First-principles data

1. tetragonal AlW (P4/nmm, no. 129), (001)-oriented surface, 11.6 Å thick layer: PBEsol surface formation energy 1.4 J m⁻²
2. Hf4C2AsSe (P-6m2), (11-20) surface, 8.5 Å film: rVV10 (remark: doubtful: it includes the strain energy of another functional's geometry) surface formation energy 2.2 J m⁻²
3. tetragonal Pd2ZrLa (P4/mmm, no. 123), (110)-oriented surface, 4.7 Å thick layer: HSE06 (remark: doubtful: it includes the strain energy of another functional's geometry) surface formation energy 1.0 J m⁻²
4. hexagonal In2PdIrMg4 (P-6m2, no. 187), (11-20)-oriented surface, 11.5 Å thick layer: LDA (remark: doubtful: it includes the strain energy of another functional's geometry) surface formation energy 1.3 J m⁻²
5. SrIrSi (P213), (001) surface, 9.7 Å film: HSEsol (remark: doubtful: it includes the strain energy of another functional's geometry) surface formation energy 1.0 J m⁻²
6. rhombohedral NiTi3S6 (R-3, no. 148), (11-20)-oriented surface, 11.5 Å thick layer: PET-OMat-S (machine-learned potential) surface formation energy 0.5 J m⁻²
7. SrCaAg (C2/m), (001) surface, 14.5 Å film: HSE06 (remark: doubtful: it includes the strain energy of another functional's geometry) surface formation energy 0.5 J m⁻²
8. orthorhombic InY3S (Cmcm, no. 63), (100)-oriented surface, 3.9 Å thick layer: HSE06 (remark: doubtful: it includes the strain energy of another functional's geometry) surface formation energy 1.2 J m⁻²
9. tetragonal Ta2La3N6 (I4/mmm, no. 139), (101)-oriented surface, 11.9 Å thick layer: BEEF-vdW (remark: doubtful: it includes the strain energy of another functional's geometry) surface formation energy 1.2 J m⁻²
10. rhombohedral In4ZnP4S (R3m, no. 160), (11-20)-oriented surface, 4.1 Å thick layer: WC (remark: doubtful: it includes the strain energy of another functional's geometry) surface formation energy 0.5 J m⁻²
11. hexagonal CuY2Mg3 (P63/mmc, no. 194), (10-10)-oriented surface, 10.2 Å thick layer: SG4 (remark: doubtful: it includes the strain energy of another functional's geometry) surface formation energy 1.0 J m⁻²
12. tetragonal Al3Nb5 (I4/mcm, no. 140), (101)-oriented surface, 9.1 Å thick layer: PBEsol surface formation energy 2.3 J m⁻²
13. orthorhombic CuRh5Y6 (Cmmm, no. 65), (010)-oriented surface, 7.2 Å thick layer: PET-OMAD-S (machine-learned potential) surface formation energy 1.3 J m⁻²
14. orthorhombic PdSr2Ba (Cmcm, no. 63), (001)-oriented surface, 10.4 Å thick layer: PBEsol surface formation energy 0.4 J m⁻²
15. tetragonal Au3V (P4/nmm, no. 129), (100)-oriented surface, 9.3 Å thick layer: LDA (remark: doubtful: it includes the strain energy of another functional's geometry) surface formation energy 1.8 J m⁻²
16. rhombohedral Sn6AuPd8 (R-3, no. 148), (0001)-oriented surface, 10.9 Å thick layer: BEEF-vdW (remark: doubtful: it includes the strain energy of another functional's geometry) surface formation energy 0.6 J m⁻²
17. monoclinic NiNb2Ge2 (C2/m, no. 12), (100)-oriented surface, 17.1 Å thick layer: r2SCAN+rVV10 (remark: doubtful: it includes the strain energy of another functional's geometry) surface formation energy 2.2 J m⁻²
18. rhombohedral Al3Ga2PAs4 (R3m, no. 160), (11-20)-oriented surface, 8.0 Å thick layer: r2SCAN surface formation energy 0.8 J m⁻²
19. rhombohedral AgNa4I5 (R-3m, no. 166), (11-20)-oriented surface, 6.7 Å thick layer: r2SCAN surface formation energy 0.2 J m⁻²
20. CuGeAsSe (R3m), (11-20) surface, 3.9 Å film: PBEsol surface formation energy 0.5 J m⁻²
21. cubic CuPdIrTi (F-43m, no. 216), (110)-oriented surface, 8.5 Å thick layer: r2SCAN+SOC (remark: doubtful: it includes the strain energy of another functional's geometry) surface formation energy 2.1 J m⁻²
22. orthorhombic ScLa3O6 (Amm2, no. 38), (010)-oriented surface, 18.7 Å thick layer: r2SCAN+D3(BJ) surface formation energy 1.7 J m⁻²
23. rhombohedral In4Ag2RhBa (R-3m, no. 166), (11-20)-oriented surface, 6.9 Å thick layer: PBEsol surface formation energy 0.8 J m⁻²
24. tetragonal NiPtCo2 (I4/mmm, no. 139), (100)-oriented surface, 7.2 Å thick layer: EAM (force field) surface formation energy 2.4 J m⁻²
25. CrWCN (P3m1), (11-20) surface, 8.4 Å film: PBEsol surface formation energy 3.3 J m⁻²
26. Au5CuSn6 (P-31m), (10-10) surface, 19.3 Å film: PBEsol surface formation energy 0.8 J m⁻²
27. trigonal VAgK2Cl6 (P-3m1, no. 164), (10-10)-oriented surface, 17.8 Å thick layer: SevenNet-0 (machine-learned potential) surface formation energy 0.1 J m⁻²
28. TiVAl2 (I4/mmm), (100) surface, 11.6 Å film: r2SCAN surface formation energy 1.9 J m⁻²
29. CaZn (R-3m), (11-20) surface, 4.3 Å film: PBEsol surface formation energy 0.8 J m⁻²
30. trigonal Ga3As2Sb (P31m, no. 157), (10-10)-oriented surface, 12.3 Å thick layer: rSCAN (remark: doubtful: it includes the strain energy of another functional's geometry) surface formation energy 0.5 J m⁻²
31. rhombohedral Ba2PI (R-3m, no. 166), (11-20)-oriented surface, 11.7 Å thick layer: MACE-MPA-0 (machine-learned potential) surface formation energy 0.5 J m⁻²
32. Zr3S (I-4), (110) surface, 15.2 Å film: HSE06 (remark: doubtful: it includes the strain energy of another functional's geometry) surface formation energy 1.6 J m⁻²